{"formula": "Al6Mn3VNb2", "sg": "Imm2", "xc": "DFT (PBEsol)", "G_Hill [GPa]": 61.06, "VRH-averaged elastic modulus E [GPa]": 164.1, "highest Γ-point phonon frequency of the simulation cell [cm⁻¹]": 419.9, "ΔH_mix relative to VMnAl2 (F-43m) and NbMnAl2 (F-43m) [meV per atom]": 1.336, "Hill-averaged Poisson ratio": 0.344, "polycrystalline P-wave velocity [km s⁻¹]": 6.661}
{"formula": "Rb2As2Cl3F5", "sg": "P1", "xc": "r2SCAN meta-GGA", "G_Hill [GPa]": 2.24, "VRH-averaged elastic modulus E [GPa]": 6.26, "highest Γ-point phonon frequency of the simulation cell [cm⁻¹]": 661.8, "Hill-averaged Poisson ratio": 0.401, "polycrystalline P-wave velocity [km s⁻¹]": 2.186, "transverse elastic wave velocity in the polycrystal [km s⁻¹]": 0.889}
{"formula": "Al2BaC2", "sg": "P-3m1", "xc": "PET-OMAD-S (machine-learned potential)", "G_Hill [GPa]": 76.47, "VRH-averaged elastic modulus E [GPa]": 184.2, "elastic stiffness c11 [GPa]": 200.7, "elastic stiffness c12 [GPa]": 46.79, "elastic stiffness c13 [GPa]": 51.69, "elastic stiffness c33 [GPa]": 235.3}
{"formula": "AlZnNiLa", "sg": "R3m", "xc": "PET-OMat-S (machine-learned potential)", "G_Hill [GPa]": 28.76, "VRH-averaged elastic modulus E [GPa]": 76.04, "elastic stiffness c11 [GPa]": 125.8, "elastic stiffness c12 [GPa]": 61.68, "elastic stiffness c13 [GPa]": 50.28, "elastic stiffness c33 [GPa]": 83.18}
{"formula": "SnSrF6", "sg": "P312", "xc": "WC", "G_Hill [GPa]": 10.70, "VRH-averaged elastic modulus E [GPa]": 28.42, "elastic stiffness c11 [GPa]": 30.30, "elastic stiffness c12 [GPa]": 20.03, "elastic stiffness c13 [GPa]": 27.71}
{"formula": "Al2GaP3", "sg": "Imm2", "xc": "r2SCAN meta-GGA", "G_Hill [GPa]": 54.08, "VRH-averaged elastic modulus E [GPa]": 135.2, "Hill-averaged Poisson ratio": 0.250, "estimated Vickers hardness (empirical correlation) [GPa]": 8.167, "polycrystalline P-wave velocity [km s⁻¹]": 7.436}
{"formula": "Tl3In2I5", "sg": "C2/m", "xc": "PET-MAD-S 1.6 (machine-learned potential)", "G_Hill [GPa]": 4.83, "VRH-averaged elastic modulus E [GPa]": 13.11, "Hill-averaged Poisson ratio": 0.358, "polycrystalline P-wave velocity [km s⁻¹]": 1.952, "transverse elastic wave velocity in the polycrystal [km s⁻¹]": 0.918, "elastic Debye temperature θD [K]": 87.93}
{"formula": "ordered Hf0.5Zr0.5O2", "sg": "P21/m", "xc": "DFT (PBEsol)", "G_Hill [GPa]": 79.53, "VRH-averaged elastic modulus E [GPa]": 206.6, "Hill-averaged Poisson ratio": 0.299, "polycrystalline P-wave velocity [km s⁻¹]": 5.875, "transverse elastic wave velocity in the polycrystal [km s⁻¹]": 3.146}
{"formula": "GaAgMg6", "sg": "I4/mmm", "xc": "SevenNet-0 (machine-learned potential)", "G_Hill [GPa]": 9.16, "VRH-averaged elastic modulus E [GPa]": 25.63, "elastic stiffness c11 [GPa]": 58.58, "elastic stiffness c12 [GPa]": 29.03, "elastic stiffness c13 [GPa]": 39.39, "elastic stiffness c33 [GPa]": 45.71}
{"formula": "ordered AlAs0.75Sb0.25", "sg": "Pmm2", "xc": "PET-OMAD-S+D3(BJ) (machine-learned potential)", "G_Hill [GPa]": 33.68, "VRH-averaged elastic modulus E [GPa]": 86.49, "Hill-averaged Poisson ratio": 0.284, "estimated Vickers hardness (empirical correlation) [GPa]": 5.085, "polycrystalline P-wave velocity [km s⁻¹]": 5.285, "transverse elastic wave velocity in the polycrystal [km s⁻¹]": 2.903}
{"formula": "PbB2S4", "sg": "I422", "xc": "PET-OMAD-S (machine-learned potential)", "G_Hill [GPa]": 27.19, "VRH-averaged elastic modulus E [GPa]": 69.55, "elastic stiffness c11 [GPa]": 78.16, "elastic stiffness c12 [GPa]": 36.20, "elastic stiffness c13 [GPa]": 24.20, "elastic stiffness c33 [GPa]": 161.6}
{"formula": "PtSe2", "sg": "Fd-3m", "xc": "r2SCAN meta-GGA", "G_Hill [GPa]": 24.41, "VRH-averaged elastic modulus E [GPa]": 62.77, "elastic stiffness c11 [GPa]": 69.98, "elastic stiffness c12 [GPa]": 38.34, "elastic stiffness c44 [GPa]": 32.64}